Simulation summary

amorphous SiO2 surface model (OH coverage = 4.1 nm⁻²), band of the bend of OH bonded to Si (mixed with the motion of the slab's own bonds; Si-O stretch of OH bonded to Si; the 3rd highest in wavenumber of 4 such; one mode per cell) at the reacting site before the step O-H* + SiMe2(NMe2)2 → O-SiMe(NMe2)2* + CH4, 1.5 nm² per periodic cell by r2SCAN+rVV10 (remark: such values missed their lab check in r2SCAN+rVV10; one small patch, and a learned potential made the glass; less sure, as it couples to atoms that were held) → harmonic frequency 870 cm-1
H:Si(001)-2×1, band of the bend of GeH bonded to three Si (2 modes per cell) at the reacting site after the step H* + H* → H2(g) (with one atom from each of two neighbouring top atoms that aren't dimerised (SiH-H and GeH-H); each site atom also has an outer H), 2.4 nm² per periodic cell by r2SCAN+rVV10 (remark: the product may have lower forms) → intensity-weighted harmonic frequency ΣI_iω_i/ΣI_i 569 cm-1, harmonic frequency ω of the deuterated analog (D for H) 406 cm-1
pristine (0001) face of beta-Si3N4, band of the antisymmetric C-H stretch of CH3 bonded to C (6 modes per cell) at the reacting site after the step Hf(NEtMe)4 → Hf(NEtMe)3* + NEtMe*, 1.5 nm² per periodic cell by r2SCAN+rVV10 (remark: such values missed their lab check in r2SCAN+rVV10; the product may have lower forms) → intensity-weighted harmonic frequency ΣI_iω_i/ΣI_i 3082 cm-1, anharmonic vibrational frequency in the Morse approximation 2952 cm-1, harmonic frequency ω of the deuterated analog (D for H) 2281 cm-1